{"compound": "hexagonal La2O3", "space_group": "P-3m1", "system": "point defect V_O, charge +1, spin 1/2, on the O site with 6 La at a mean 2.73 Å, about D3d symmetry, nucleus: La with 7 O at 2.35 to 2.75 Å, 3.82 Å from the atom with the most spin, mean of 6 alike", "method": "HSE06", "remark": "the isotropic part lacks core polarization", "lanthanum-139 principal hyperfine constant closest to zero [MHz]": 9.83, "intermediate-magnitude principal value of the ¹³⁹La hyperfine tensor [MHz]": 9.90, "lanthanum-139 principal hyperfine constant A_zz (largest in magnitude) [MHz]": 10.4}